DFT results

(111) pyrochlore Y2Ti2O7 surface / r²SCAN+U (remark: may be polar) / surface energy: 1.50 J/m²
(11-20) Tl3AsO4 surface (P63) / r2SCAN meta-GGA / surface energy: 0.18 J/m²
(10-10) D019 Zr3Al surface / r2SCAN meta-GGA / surface energy: 1.86 J/m²
lutetium aluminum oxide Lu3AlO6 (R-3), (11-20) slab / r2SCAN meta-GGA / surface energy: 1.65 J/m²
hR24-WB3 (R-3m), (01-12) surface / r²SCAN+rVV10 / surface energy: 3.26 J/m²
praseodymium holmium oxide Pr3HoO6 (Ia-3), (111) slab / r2SCAN meta-GGA / surface energy: 0.91 J/m²
barium gallium nitride BaGaN (P4/nmm), (111) slab / r2SCAN meta-GGA / surface energy: 0.47 J/m²
Li4Ag4In (P-3m1), (01-12) surface / r2SCAN meta-GGA / surface energy: 0.78 J/m²
Mn2Al13 (P-1), (001) surface / r2SCAN meta-GGA (remark: perhaps lowered by a distortion) / surface energy: 1.05 J/m²
(201) TlBrF surface (P4/mbm) / r²SCAN+rVV10 (remark: perhaps lowered by a distortion) / surface energy: 0.24 J/m²
zirconium titanium silicide Zr3Ti2Si3 (P63/mcm), (10-11) slab / r2SCAN meta-GGA / surface energy: 2.18 J/m²
magnesium ruthenium germanide MgRuGe (Pnma), (100) slab / r²SCAN+rVV10 / surface energy: 1.65 J/m²
samarium platinum boride SmPt3B (P4mm), (001) slab / r2SCAN meta-GGA / surface energy: 1.45 J/m²
MnAl2 (P4/mmm), (001) surface / r2SCAN meta-GGA / surface energy: 1.19 J/m²
(10-11) Zr2AlN MAX phase surface / r2SCAN meta-GGA / surface energy: 1.74 J/m²
Zr3NbO (Pm-3m), (310) surface / r2SCAN meta-GGA / surface energy: 1.92 J/m²
KNd2CuS4 (Cmcm), (130) surface / r2SCAN meta-GGA / surface energy: 0.47 J/m²
thulium nickel carbide TmNiC2 (Amm2), (100) slab, non-spin-polarized / r2SCAN meta-GGA / surface energy: 1.97 J/m²
Nb2Fe3Al (P63/mmc), (21-30) surface / r2SCAN meta-GGA / surface energy: 2.63 J/m²
scandium rhodium telluride ScRhTe (F-43m), (110) slab / r2SCAN meta-GGA / surface energy: 1.08 J/m²
Ni-Al compound NiAl2 (I4/mmm), (101) slab, non-spin-polarized / r2SCAN meta-GGA / surface energy: 1.68 J/m²
Ti-Cu-Al compound Ti3Cu4Al2 (Cmcm), (201) slab / r2SCAN meta-GGA / surface energy: 2.07 J/m²
(101) chalcopyrite CuInS2 surface (I-42d) / r²SCAN+rVV10 / surface energy: 0.68 J/m²
tantalum selenide TaSe5 (Cmcm), (041) slab / r²SCAN+D4 / surface energy: 0.07 J/m²
Tm-In compound Tm13In2 (P-1), (-211) slab / r2SCAN meta-GGA / surface energy: 1.08 J/m²
MgNi2Sb (P63/mmc), (21-30) surface, no spin / r2SCAN meta-GGA / surface energy: 1.31 J/m²
Nd-Ni-Al compound NdNiAl (P-62m), (11-20) slab, non-spin-polarized / r2SCAN meta-GGA / surface energy: 1.28 J/m²
cadmium zinc sulfide CdZn4S5 (P3m1), (01-11) slab / r2SCAN meta-GGA (remark: may be polar) / surface energy: 0.56 J/m²
Sc2ZrCo (Pnma), (210) surface, no spin / DFT (PBEsol) / surface energy: 1.65 J/m²
Ta-Mn-Ir compound Ta2Mn3Ir (R-3m), (0001) slab / r2SCAN meta-GGA / surface energy: 2.48 J/m²
(100) NaCl-type DyP surface / r2SCAN meta-GGA / surface energy: 0.84 J/m²
Pd4AlSi (Pnma), (100) surface / r2SCAN meta-GGA / surface energy: 1.59 J/m²